Simulation summary

crystal; space group; method; mean atomic volume [A^3/atom]
tetragonal TiV5Cr2 intermetallic; I4/mmm; HSE06 hybrid DFT; 12.9